Formula	Space group	Case	Theory	Remark	Isotropic ¹⁷⁷Hf hyperfine coupling a [MHz]	Axial ¹⁷⁷Hf hyperfine coupling b (A∥ = a + 2b) [MHz]
HfO2	Pca21	Al on Hf's site next to F on O's site, charge -1, spin 1/2, on the O site with 3 Hf at a mean 2.10 Å, about C1 symmetry, nucleus: Hf with 6 O at 2.05 to 2.38 Å and 1 F at 2.47 Å, with the most spin	PBEsol on HSE06 geometries	hardly checked against measurements for such a metal; this charge is never the stable one; the electron may be partly the host's own; the orbital term is left out, and may be large; the isotropic part lacks core polarization	23.9	6.62
HZO	Pc	pair made of Si at the Hf position and an O interstitial, polar orthorhombic phase, Hf and Zr in alternate (001) planes, charge +1, spin 1/2, about C1 symmetry, nucleus: Hf with 7 O at 2.02 to 2.28 Å, 3.1 Å from the atom with the most spin	PBEsol on HSE06 geometries	this charge is never the stable one; the isotropic part lacks core polarization	11.0	4.86